Calculated properties

At the TASK level, interstitial O near the interface of SiO2 on 4H-SiC(11-20) (1.1 Å into the 4H-SiC from interface 2, bonded to 2 Si at charge 0, bonded to 2 Si at charge -2) (remark: one site in one model; shallow levels aren't counted; its rebonding leaves an atom further out short of a bond; the defect moves or rebonds away from this site; its depth differs with its charge) shows an equilibrium defect charge at EF − EV = 0, referenced to the 4H-SiC valence band of 0.00 e and a q(EF = EC), 4H-SiC of -2 e.